[LDA] Sb₆SSe₃Te₅ (P1), neutral vacancy on the Se sublattice (V_Se) (site 2 of 3), 30-atom simulation cell, with respect to the elemental phases (remark: doubtful: it includes the strain energy of another functional's geometry): defect formation enthalpy ΔHf = 1.38 eV
[r²SCAN] Zn₆S₅Se (Pm), neutral vacancy on the Zn sublattice (V_Zn) (site 2 of 6), 24-atom simulation cell, with respect to the elemental phases: defect formation enthalpy ΔHf = 4.22 eV
[PBEsol] stannite MnCu₂GeSe₄, neutral Li interstitial (Liᵢ), 32-atom simulation cell, with respect to the elemental phases: defect formation enthalpy ΔHf = -0.91 eV
[AM05] Al₅CoY (P4/mmm), neutral Al on the Co site (Al_Co), 28-atom simulation cell, with respect to the elemental phases (remark: doubtful: it includes the strain energy of another functional's geometry): defect formation enthalpy ΔHf = 2.54 eV